DFT results

compound	symmetry	method	result	experimental value
fcc nickel	-	revPBE	N(E) within ~0.2 eV of EF 1.731 states/eV per atom; mean carrier speed at the Fermi energy 2.717 10⁵ m/s; spin polarization near EF -79.78 %; GH 88.59 GPa; VRH Young's modulus 228.7 GPa; elastic stiffness constant C11 256.2 GPa	shear modulus 78 GPa (fcc), Young's modulus 207 GPa (bulk), C11 246.5 GPa (cubic, single crystal, 298 K)
trigonal Ga2InN2Sb	No. 156	rev-vdW-DF2	N(E) within ~0.2 eV of EF 0.197 states/eV per atom	-